DFT results

We ran rev-vdW-DF2 on ZrTiS4 in C2/m, monoclinic and found that its calculated minimum direct energy gap is 0.210 eV.
We ran MACE-MPA-0 (machine-learned potential) on Cu6Pb in R-3m, rhombohedral and found that its volume per atom is 14.7 Å³/atom.
When In2O3 in C2/m is calculated with hybrid DFT (HSE06), the calculated minimum direct energy gap is 2.168 eV. When In2O3 (Ia-3) is measured, the optical gap is 3.7 eV.
When Ag2HgBr2I2 in P1, triclinic is calculated with DFT (PBEsol), the electron band mass is 0.21 m_0.
We ran DFT (PBEsol) on Ga4AlAs3Sb2 in Imm2 and found that its calculated VBM–CBM gap is 0.19 eV.
We ran DFT (PBEsol) on Au6CdBi in Pmm2, orthorhombic and found that its ΔH_f is -0.05 eV atom⁻¹.
When La3Rh4Ge4 in Immm, orthorhombic (ε_biax = +3% in the (001) plane, all other strains zero) is calculated with DFT (r2SCAN), the DOS near E_F (about ±0.4 eV) is 0.592 states/eV per atom, the strain energy E_s is 27.46 meV/atom and the mean biaxial stress (tension positive) is 6.764 GPa.
When ZnAl2C in R-3m, rhombohedral is calculated with RPA@r2SCAN, the ΔH_f is 0.03 eV atom⁻¹.
We ran hybrid DFT (HSE06) on Li2BrI in P4/mmm, tetragonal and found that its calculated VBM–CBM gap is 5.54 eV.
We ran PET-OMat-S (machine-learned potential) on Mg4AuCu2Al in C2/m, monoclinic (remark: doubtful) and found that its bulk modulus K is 66 GPa.
We ran hybrid DFT (HSE06) on CsLi2I3 in P-4m2 and found that its electron band mass is 0.32 m_0.
When MgNi4Sb2 in R-3m, rhombohedral is calculated with DFT (PBEsol), the ΔH_f is -0.13 eV atom⁻¹.
When MoPt4 in I4/mmm, tetragonal is calculated with vdW-DF-cx (remark: doubtful: it includes the strain energy of another functional's geometry), the ΔH_f is -0.21 eV atom⁻¹.
When Zr2VAl3 in R-3m (spins alternating (0001) planes) is calculated with DFT (PBEsol), the crystal density is 5.017 g/cm^3 and the average nearest-neighbor distance ⟨d_NN⟩ is 2.777 angstrom.
When MgSn3Se3Te in Pmm2, orthorhombic is calculated with SCAN, the volume per atom is 27.3 Å³/atom.
We ran DFT (LDA) on RhPtNiGa in F-43m (+0.75% biaxial strain in the (110) plane) and found that its M_orb for the most magnetic atomic species is 0.039 μ_B, its strain energy E_s is 1.657 meV/atom and its mean biaxial stress (tension positive) is 2.699 GPa.